Calculated properties

r2SCAN+rVV10//rev-vdW-DF2 gives the reaction C2* → 2 C* on Ru(0001) precovered with 11.8 F per nm² (supercell area of 1.02 nm²) (remark: the same calculation in rev-vdW-DF2 missed its lab check on clean surfaces' barriers; the barrier may be too high, as the path starts above the reactants' lowest state) a reverse reaction barrier with respect to separately adsorbed products of 1.87 eV and a transition-state energy relative to that on the clean surface, both referenced to the gas phase of 3.02 eV.

r2SCAN+rVV10//rev-vdW-DF2 gives the reaction CuCl* → Cu* + Cl* on Al-terminated θ-CuAl2(001) precovered with 15.7 Al per nm² (supercell area of 1.46 nm²) (remark: the same calculation in rev-vdW-DF2 missed its lab check on clean surfaces' barriers; the surface itself rearranges; an adsorbed state may be short-lived) a reverse reaction barrier with respect to separately adsorbed products of 0.47 eV.

optB88-vdW//rev-vdW-DF2 gives the surface reaction Si₂H₆_ad → SiH₃SiH₂_ad + H_ad on Si-terminated MoSi₂(112) (tetragonal phase) in the presence of 19.4 coadsorbed Mo per nm² (supercell area of 1.24 nm²) (remark: the same calculation in rev-vdW-DF2 missed its lab check on clean surfaces' barriers; an adsorbed state may be short-lived; a pose with a barely broken bond is lower; the surface itself rearranges; the layer rearranges into a lower form than its reference; only an estimate, as no saddle converged) a reverse reaction barrier with respect to separately adsorbed products of 0.91 eV.

RPBE//rev-vdW-DF2 predicts that the reaction SiH3Cl* → SiH3* + Cl* on Si-terminated C54-TiSi2(111) precovered with 10.3 Cl per nm² (1.36 nm² cell) (remark: the surface itself rearranges; the layer rearranges into a lower form than its reference; the layer has a lower arrangement that the search missed; the barrier may be too high, as the path starts above the reactants' lowest state; counts from the reactant's rearranged layer; the top may be too high, as its layer is in a higher form than the reactant's; may include a further rebuilding of the surface) has a reverse reaction barrier with respect to separately adsorbed products of 1.59 eV.

RPBE//rev-vdW-DF2 predicts that the reaction HCOOH* → CHOH* + O* on Rh(111) precovered with 3.0 CH2CHCH2 per nm² (1.01 nm² cell) has a reverse reaction barrier with respect to separately adsorbed products of 0.67 eV, a transition-state energy referenced to the vapor-phase reactant of 1.59 eV and a transition-state energy relative to that on the clean surface, both referenced to the gas phase of 0.39 eV.

rev-vdW-DF2 gives the reaction Al(CH3)3* → Al(CH3)2* + CH3* on Al/Sc-terminated Al3Sc(111) precovered with 16.4 Al per nm² (1.16 nm² cell) (remark: this method missed its lab check on clean surfaces' barriers; the surface itself rearranges; the layer rearranges into a lower form than its reference; an adsorbed state may be short-lived; only an estimate, as no saddle converged) a reverse reaction barrier with respect to separately adsorbed products of 0.27 eV.

RPBE//rev-vdW-DF2 predicts that the reaction Co(Cp)* → Co(cyclo[CCHCHCHCH])* + H* on Co/Si-terminated CoSi(100) precovered with 13.7 Si per nm² (supercell area of 1.17 nm²) (remark: the surface itself rearranges) has a reverse reaction barrier with respect to separately adsorbed products of 2.06 eV and a transition-state energy relative to that on the clean surface, both referenced to the gas phase of 0.90 eV.

r2SCAN+rVV10//rev-vdW-DF2 gives the reaction Mo(PhEt)* → Mo* + PhEt* on Mo(110) precovered with 8.0 O per nm² (1.12 nm² cell, PhEt: ethylbenzene) (remark: the same calculation in rev-vdW-DF2 missed its lab check on clean surfaces' barriers; the layer rearranges into a higher form than its reference, and a lower one may exist; only an estimate, as no saddle converged) a reverse reaction barrier with respect to separately adsorbed products of 1.90 eV.